formula; space group; system; theory; result
C54 Al2Ru; -; uniaxial [100] strain of -2%; DFT (PBEsol); "strain energy 5.817 meV atom⁻¹; axial stress under uniaxial loading (tensile positive) -6.637 GPa"
Al8SrBa; No. 65; uniaxial [100] strain of -1.6%; DFT (PBE); "strain energy 1.781 meV atom⁻¹; axial stress under uniaxial loading (tensile positive) -1.543 GPa"
TaSiC2; No. 156; -1.5% equibiaxial strain in (0001); PET-OMat-S (machine-learned potential); "strain energy 6.680 meV atom⁻¹; average in-plane normal stress (+ tensile, − compressive) -6.077 GPa"
MoGe2 (molybdenum digermanide); No. 62; +3% (001) biaxial strain, out-of-plane dimension fixed; SevenNet-0 (machine-learned potential); "strain energy 30.43 meV atom⁻¹; average in-plane normal stress (+ tensile, − compressive) 9.035 GPa"
monoclinic gallium sesquioxide; -; +3% equibiaxial strain in (001); PBE+D3(BJ); "strain energy 18.64 meV atom⁻¹; average in-plane normal stress (+ tensile, − compressive) 9.100 GPa"
SbNbSe4; -; freestanding sheet, strained +1.5% along both in-plane axes; PET-OMat-S (machine-learned potential); "strain energy 3.838 meV atom⁻¹; average in-plane stress σ_2D (+ tensile, − compressive) 0.941 N/m"
Mo4SSe3Te4; No. 156; -1.6% equibiaxial strain in (0001); PBE+D3(BJ); "strain energy 7.447 meV atom⁻¹; average in-plane normal stress (+ tensile, − compressive) -3.362 GPa"
InGaZnO4; R3m; +1% uniaxial strain along [11-20]; DFT (PBEsol); "strain energy 0.458 meV atom⁻¹; axial stress under uniaxial loading (tensile positive) 1.509 GPa"